At the r2SCAN, from the optical spectrum level, tetragonal PdBiSb in #139 (wavelength: 532, thickness: 10) shows an ωp,intra of 4.71 eV. According to r2SCAN+rVV10, rhombohedral CaYS₂ in #166 has a width of the transparency window above the lowest plasmon of 1.70 eV, a hyperbolic bandwidth of 0.00 eV, a C* (CIE L*C*h) of 64, a perceptual lightness L* of 55, a CIE a* of 41 and a color coordinate b* of 50. At the PBE level, tetragonal ReAlSi in #123 shows a spin polarization P of the electric current (P < 0 for minority spin) of 0.0 %. At the r2SCAN+D4 level, orthorhombic Ag₂SO₄ (disilver sulfate) in #68 shows a ρ_calc of 4.58 g/cm^3 and an energy relative to the most stable decomposition products of 104 meV per atom. In experiments on Ag2SO4 (orthorhombic, Fddd), the density is 5.45 g/cm³. At the r2SCAN level, RuOsAl2 in Fm-3m shows a magnetic moment per atom of 0.00 μB/atom. At the r2SCAN+U level, layered lithium iron dioxide in #166 shows a ρ_calc of 4.30 g/cm^3 and an energy relative to the most stable decomposition products of 27 meV per atom. Experimentally, LiFeO2 (cubic, Fm-3m) has a density of 4.368 g/cm³ (single crystal). At the r2SCAN level, orthorhombic LaRuSn in #62 shows a Fermi velocity of 3.11 10⁵ m/s. At the r2SCAN level, cubic LiMg₂Ge in #225 shows a magnetic moment per atom of 0.00 μB/atom.